Computed values

- NbTi3Si4 (space group Pm, #6): PET-OMAD-S (machine-learned potential) formation energy from the elements -0.82 eV/atom
- Mo2SeTe3 (space group P3m1): GGA-PBE calculated direct gap Eg,dir 0.829 eV
- MgZnSe2 (space group R3m): GGA-PBE calculated direct gap Eg,dir 1.544 eV
- Li6CS (space group P-6m2), +1.5% biaxial strain in the (0001) plane: r2SCAN meta-GGA calculated band gap 0.00 eV
- cubic LaAlO3 (space group Pm-3m), +1% biaxial strain in the (111) plane: PBE+D4 (remark: doubtful) directionally averaged hole effective mass (harmonic mean) 0.923 m₀
- BaLaZr2O6 (space group Fm-3m, #225): DFT-LDA atomic volume 14.0 Å3/atom
- B2SbAs (space group R3m, #160): r2SCAN meta-GGA atomic volume 16.0 Å3/atom
- Cs4BiTaCl12 (space group R-3m, #166), ε_biax = -1% in the (0001) plane: r²SCAN+D3(BJ)-ATM directionally averaged hole effective mass (harmonic mean) 2.546 m₀, energy relative to the unstrained structure 0.491 meV per atom, average in-plane normal stress (+ tensile, − compressive) -0.251 GPa
- YInH6O6 (space group P-6): LAK (remark: doubtful) directionally averaged hole effective mass (harmonic mean) 1.281 m₀
- Ni3AgIn6 (space group P3m1), -2.4% biaxial strain in the (11-20) plane: PET-MAD-S 1.6 (machine-learned potential) atomic volume 18.1 Å3/atom
- InHF2 (space group P4/mmm), -0.8% biaxial strain in the (001) plane: PBEsol+D3(BJ) atomic volume 15.9 Å3/atom
- WReO6, 2D slab: GGA-PBE (remark: doubtful) E_vac − EF 5.77 eV
- PtNiSi (space group F-43m, #216), at p = 15 GPa: r2SCAN meta-GGA electronic DOS in a window of about ±0.2 eV centered on the Fermi energy 0.532 states/eV per atom, average electron speed at the Fermi level 7.521 10⁵ m/s
- ZrSe2 (space group P42/nmc, #137): MACE-MPA-0 (machine-learned potential) atomic volume 24.3 Å3/atom
- ScInAlN3 (space group Cm), -1.2% biaxial strain in the (001) plane: GGA-PBEsol effective mass of electrons 0.45 m₀
- YSc2GaN4 (space group R-3m, #166), R-3m configuration, 20% heteroatomic pairs: SevenNet-l3i5 (machine-learned potential) bulk modulus 183 GPa